Crystal; Space group; experiment; Functional; Static dielectric constant
NbKO₃; R3̄, #148; NbKO3 (perovskite, Amm2): static permittivity = 700 (298 K); r2SCAN meta-GGA; 11.6